Compound	Space group	Functional	Result
monoclinic Ag<sub>2</sub>Al<sub>2</sub>Te<sub>3</sub>S	C2	r2SCAN+rVV10 shifted to the HSE06 gap	long-wavelength refractive index 2.64; electronic dielectric constant 6.95; real part of the complex refractive index at 589 nm 2.90; long-wavelength Δn 0.065; birefringence Δn at 589 nm 0.081; direct absorption onset at α = 1 μm⁻¹ 2.42 eV
C23H22BrN3O3	P1	r2SCAN+rVV10 shifted to the HSE06 gap	long-wavelength refractive index 1.73; electronic dielectric constant 3.00; real part of the complex refractive index at 589 nm 1.77; long-wavelength Δn 0.174; birefringence Δn at 589 nm 0.194; constringence 30
orthorhombic CaTmCuSe<sub>3</sub>	Cmcm	r2SCAN shifted to the HSE06 gap	long-wavelength refractive index 2.61; electronic dielectric constant 6.81; real part of the complex refractive index at 589 nm 2.83; long-wavelength Δn 0.051; birefringence Δn at 589 nm 0.065; direct absorption onset at α = 1 μm⁻¹ 2.61 eV
cubic Na<sub>6</sub>BaBr<sub>8</sub>	Fm-3m	r2SCAN+rVV10 shifted to the HSE06 gap	long-wavelength refractive index 1.72; electronic dielectric constant 2.94; real part of the complex refractive index at 589 nm 1.75; constringence 34; direct absorption onset at α = 1 μm⁻¹ 5.34 eV; calculated absorption onset energy minus bandgap 0.01 eV
orthorhombic Ca<sub>2</sub>Bi<sub>2</sub>O<sub>7</sub>	Imma	r2SCAN shifted to the HSE06 gap	long-wavelength refractive index 2.13; electronic dielectric constant 4.55; real part of the complex refractive index at 589 nm 2.33; long-wavelength Δn 0.013; birefringence Δn at 589 nm 0.082; direct absorption onset at α = 1 μm⁻¹ 2.15 eV
monoclinic C<sub>12</sub>H<sub>6</sub>N<sub>4</sub>O<sub>2</sub>Zn	Pc	r2SCAN+rVV10 shifted to the HSE06 gap	long-wavelength refractive index 1.92; electronic dielectric constant 3.70; real part of the complex refractive index at 589 nm 2.03; long-wavelength Δn 0.641; birefringence Δn at 589 nm 0.795; constringence 10
Na2MnGeBr6	R3	r2SCAN+U+rVV10 shifted to the HSE06 gap	long-wavelength refractive index 2.04; electronic dielectric constant 4.17; real part of the complex refractive index at 589 nm 2.14; long-wavelength Δn 0.003; birefringence Δn at 589 nm 0.007; constringence 14
CoAl3O6	R3	r2SCAN+U shifted to the HSE06 gap	long-wavelength refractive index 1.93; electronic dielectric constant 3.72; real part of the complex refractive index at 589 nm 1.97; long-wavelength Δn 0.005; birefringence Δn at 589 nm 0.006; constringence 31